DFT results

Q: What does rev-vdW-DF2 give for the hydrogen atom adsorbed on the (100) surface of molybdenum (8 H* per cell, areal density 10.1 nm⁻², weakest-binding H at its minimum-energy site, other H* staying adsorbed)?
A: The largest displacement of a host atom (in the cell, from all its H atoms together) is 0.25 Å and the strain energy of the host lattice (in the cell, from all its H atoms together) is 0.49 eV.

Task: estimate the rev-vdW-DF2 result for atomic N on the Si-terminated tetragonal WSi2(112) surface (the most weakly bound atom of an adsorbed layer of 4.8 N atoms/nm² (4 per cell), with the others left on the surface, most stable site).
Answer: largest displacement of a host atom (in the cell, from all its N atoms together) 0.50 Å and strain energy of the host lattice (in the cell, from all its N atoms together) 2.16 eV

Task: estimate the rev-vdW-DF2 result for the transition state for diffusion of P into the Si/Ti-terminated C54-TiSi2(131) surface (axes a < b < c, 1.4 P atoms/nm², between its most stable site on the surface and that up to 2.15 Å deep) (remark: the saddle leads to a state with a displaced host atom).
Answer: largest displacement of a host atom 1.24 Å and strain energy of the host lattice 3.59 eV

Q: What does rev-vdW-DF2 give for the transition state of P penetration into the stepped Ir(211) surface (1.4 P atoms per nm², between the lowest-energy surface and subsurface (depth ≤ 2.15 Å) sites) (remark: the saddle leads to a state with a displaced host atom)?
A: The largest displacement of a host atom is 1.53 Å and the strain energy of the host lattice is 3.24 eV.

Task: estimate the rev-vdW-DF2 result for the transition state for diffusion of N into the Al-terminated γ-TiAl(110) surface (indices of the four-atom cell, the most weakly bound atom of an adsorbed layer of 4.4 N atoms/nm² (3 per cell), with the others left on the surface, between its most stable site on the surface and that up to 2.15 Å deep).
Answer: largest displacement of a host atom (in the cell, from all its N atoms together) 0.57 Å and strain energy of the host lattice (in the cell, from all its N atoms together) 1.47 eV

Q: What does rev-vdW-DF2 give for Si in a subsurface interstitial site of stepped Rh(211) (1.4 Si/nm², most stable site at a depth of 2.15–4.3 Å) (remark: metastable, as a structure with a displaced host atom lies over 1 eV lower)?
A: The largest displacement of a host atom is 0.45 Å and the strain energy of the host lattice is 3.23 eV.

Task: estimate the rev-vdW-DF2 result for atomic Cl on the Cu(100) surface (1.7 Cl atoms/nm², most stable site).
Answer: largest displacement of a host atom 0.06 Å and strain energy of the host lattice 0.05 eV

Task: estimate the rev-vdW-DF2 result for interstitial hydrogen just below the Si/Ti-terminated (0001) surface of Ti5Si3 (2.1 H/nm², most stable site at a depth of 2.15–4.3 Å).
Answer: largest displacement of a host atom 0.02 Å and strain energy of the host lattice 0.00 eV

Q: What does rev-vdW-DF2 give for the transition-state structure for H diffusing into the Ru(10-11) slab (10.6 H/nm² (7/cell), weakest-bound adatom, surface ↔ subsurface (≤ 2.15 Å deep), most stable site of each, rest on the surface) (remark: the saddle leads to a state with another adatom moved)?
A: The largest displacement of a host atom (in the cell, from all its H atoms together) is 0.23 Å and the strain energy of the host lattice (in the cell, from all its H atoms together) is 0.46 eV.

Q: What does rev-vdW-DF2 give for the transition state for H diffusion into Al-terminated NiAl(100) (1.5 × 10¹⁴ H atoms/cm², between the preferred subsurface site in the top 2.15 Å and the preferred site 2.15–4.3 Å deep)?
A: The largest displacement of a host atom is 0.66 Å and the strain energy of the host lattice is 0.35 eV.

Task: estimate the rev-vdW-DF2 result for the transition state for H diffusion into Si-terminated ZrSi2(021) (axes c < a < b, the most weakly bound atom of an adsorbed layer of 9.8 H atoms/nm² (6 per cell), with the others left on the surface, between its most stable site on the surface and that up to 2.58 Å deep).
Answer: largest displacement of a host atom (in the cell, from all its H atoms together) 0.22 Å and strain energy of the host lattice (in the cell, from all its H atoms together) 0.54 eV

Q: What does rev-vdW-DF2 give for the transition state for N diffusion into Al-terminated Al3Ti(110) (10.0 N/nm² (7/cell), weakest-bound adatom, surface ↔ subsurface (≤ 2.15 Å deep), most stable site of each, rest on the surface) (remark: the layer reconstructs the surface, and other reconstructions may be lower; the highest saddle may be that of a move along the surface; the saddle leads to a state with a displaced host atom)?
A: The largest displacement of a host atom (in the cell, from all its N atoms together) is 2.90 Å and the strain energy of the host lattice (in the cell, from all its N atoms together) is 5.65 eV.